First-principles data

crystal & case & theory & remark & E_B (positive = exothermic binding) from 2 atomic H, same charge 0 on both sides of the reaction [eV] & binding energy (positive if bound) relative to 2 free H atoms (Fermi level at mid-gap of 4H-SiC) [eV] & binding energy (positive if bound) relative to 2 free H atoms (Fermi level at the CBM of 4H-SiC) [eV] \\
\hline
an O vacancy with added 2 H near the interface of SiO2 on the polar faces of 4H-SiC & 2.6 Å into the amorphous SiO2 from interface 1, the Si face, (0001), of 4H-SiC against SiO2 & HISS & one site in one model; not checked against measurements & 5.09 & 5.09 & 5.09 \\